- diffusion of Cu on interstitial sites along the (10-12) twin boundary in TaN of WC type: RPBE (remark: not checked against measurements) segregation energy relative to the same defect in bulk TaN (negative = favourable) -4.89 eV